Simulation summary

Zn2LaBiO6 (R-3) was studied in PBEsol, where its bulk modulus B equals 130 GPa.

C4H12Br4FeAs (F-43m) was studied in rVV10, where its bulk modulus B equals 10 GPa.

Within PBEsol, Cr3Co (Pm-3n) is found to have a bulk modulus B of 275 GPa.

Within HISS, Pt7Al (Fm-3m) is found to have a bulk modulus B of 269 GPa.

Within PET-OMat-S (machine-learned potential), AgAlTe2 (I-42d) is found to have a bulk modulus B of 42 GPa.

Ni2AuIn4 (R-3m) was studied in PBEsol, where its bulk modulus B equals 95 GPa.

ordered Cd0.4Zn0.6S0.6Te0.4 (R3m) was studied in MACE-MPA-0 (machine-learned potential), where its bulk modulus B equals 47 GPa.

In6N4PAs (P3m1) was studied in r2SCAN, where its bulk modulus B equals 98 GPa.

Within SevenNet-0+D3(BJ) (machine-learned potential), CdGeCl6 (R-3) is found to have a bulk modulus B of 30 GPa.

Within r2SCAN, Pd2Ag (I4/mmm) is found to have a bulk modulus B of 155 GPa.

CdBiO2F (P21/m) was studied in SevenNet-0+D3(BJ) (machine-learned potential), where its bulk modulus B equals 39 GPa.

Ba2CdSeO6 (Fm-3m) was studied in SevenNet-0 (machine-learned potential), where its bulk modulus B equals 110 GPa.